First-principles data

glassy HfO2, reaction Hf-O + CH3OH → Hf-OCH3 + H-O of one molecule with one Hf-O bond, product of attack on Hf with 7 O ligands, at one bond of length 1.92 Å selected for a low TS, leaving O attached to 2 Hf at 113° relative to the bond by r2SCAN+rVV10 (remark: a learned potential made the glass; other bonds change too; the molecule falls apart with no barrier; the attacked bond doesn't fully break) -> Bader charge of the attacked Hf 2.65 e, Bader charge of the leaving O -1.28 e, Bader charge of the molecule's O -1.24 e, Bader charge of the transferred H 0.62 e
glassy Hf2Si2O5N2, reaction Hf-N + HF → Hf-F + H-N of one molecule with one Hf-N bond, prior to the molecule's approach to one 2.21 Å bond taken as typical, where the attacked hafnium bonds to 5 O and 1 N and the departing nitrogen to 1 Si and 3 Hf, making angles of 99°, 104° and 120° with the bond by r2SCAN+rVV10 (remark: a learned potential made the glass) -> Bader charge of the attacked Hf 2.65 e, Bader charge of the leaving N -1.98 e
glassy HfSiO4, reaction Hf-O + H2 → Hf-H + H-O of one molecule with one Hf-O bond, at one 2.1 Å bond picked for a low transition state, with the attacked Hf bonded to 5 O, and the leaving O to 3 Hf at angles of 97° and 108° to the bond, before the molecule comes by r2SCAN+rVV10 (remark: a learned potential made the glass) -> Bader charge of the attacked Hf 2.61 e, Bader charge of the leaving O -1.28 e